First-principles data

methylated amorphous SiO2 (a model of SiOCH), with 2.8 Si-CH3 and 1.4 OH per nm², reaction O-H* + Ru(acac)2(CO)2 → O-Ru(acac)(CO)2* + Hacac (Ru(acac)2(CO)2 = bis(acetylacetonato)dicarbonylruthenium) at a full inhibitor layer of bis(dimethylamino)dimethylsilane (bound by SiMe2(NMe2)2 + H* → SiC4H12N* + C2H7N; 0.7 per nm²), 1.45 nm² cell, gas at 10 Pa
functional: transition-state theory on rev-vdW-DF2//r2SCAN+rVV10
remark: not checked against measurements; from a constrained structure, not a true saddle; one patch of a glass that a learned potential made; the slab may have a lower form; with estimated vibrations
activation energy for reaction out of the adsorbed state from the Arrhenius equation at 250 °C: 1.39 eV
log10(k/s⁻¹) from the adsorbed state at 250 °C: -1.7
common logarithm of the rate coefficient for the reverse process (per second) at 250 °C: 10.3
decadic logarithm of the reaction probability per incident molecule at 250 °C: -15.6